Computed values

r2SCAN+rVV10 run on (101)-oriented alpha-cristobalite SiO2 with a silanol number of 4.9 OH/nm2 (all single silanols), reaction O-GaEt2* + H2 → O-GaHEt* + C2H6 (co-reactant's ligand exchange; following O-H* + GaEt3 → O-GaEt2* + C2H6; the grafted Ga is bonded to one O and one OH of the surface), 1.63 nm² supercell finished: TS bond length of the new H-C bond = 1.54 Å, TS bond length of the new Ga-H bond = 1.77 Å, H-H distance at the transition state (a bond that the reaction breaks) = 1.07 Å, saddle-point distance R(Ga···C) of the bond broken in the reaction = 2.18 Å, lower limit on ν_i of the TS imaginary mode = 1394 cm-1